Simulation summary

Pb2Sn2SeTe3 [C2/m], (010) slab, 11.1-Å-thick slab by HISS => ionization energy 4.7 eV